NiCa<sub>2</sub> (Pnma, no. 62) by r2SCAN meta-GGA => DOS within ~0.4 eV of E<sub>F</sub> 0.782 states/eV per atom